* hexagonal GaN, pair made of N-site F and N-site As (F(N)–As(N)), net spin moment: 0 μB for charge +2, 1 μB for charge +1, metastable defect configuration for charge +2: HISS (remark: one charge is never the lowest (negative U); such values missed their lab check) reorganization energy in charge state +2, from the optimized geometry of charge state +1 1.56 eV